Computed values

HSE06 predicts that F on O's site in Ba2SrO3 in Immm (site 4j at 0.5 0 0.15) (remark: further charges may be stable) has a (1+/0) CTL above the VBM of 3.54 eV and a (1+/0) CTL below the CBM of 0.00 eV.